DFT results

Sc1 Zn5 Zr4 (space group P4/mmm) by r2SCAN meta-GGA -> Sc 3d projected DOS at the Fermi level (states/eV per Sc atom) 1.03, Zr 4d projected DOS at the Fermi level (states/eV per Zr atom) 0.81, Zn 3d projected DOS at the Fermi level (states/eV per Zn atom) 0.011
Li6Cr2O7 (space group P-1) by r2SCAN+U shifted to the HSE06 gap -> refractive index for 589 nm light polarised at an angle of 31° to the a-axis 1.99, 589 nm refractive index along an indicatrix axis inclined at 37° to b 2.16, principal refractive index at 589 nm (axis inclined 17° to c) 2.23
Au5 Ba2 Ga2 (space group P4/mmm) by r2SCAN meta-GGA -> interband contribution to ε2 at 0.5 eV 45, interband contribution to ε2 at 0.75 eV 36, interband contribution to ε2 at 1 eV 22, interband contribution to ε2 at 1.25 eV 14, interband contribution to ε2 at 1.5 eV 10, interband contribution to ε2 at 2 eV 11
Na2ZnSn3 (space group Cm) by r2SCAN meta-GGA -> zinc electric field gradient (Vzz) 1.04 ×10²¹ V/m², electric field gradient asymmetry η at the zinc nucleus 0.40, Zn quadrupolar coupling constant CQ (absolute value) 3.07 MHz, Zn NQR frequency ν_NQR (highest line) 0.895 MHz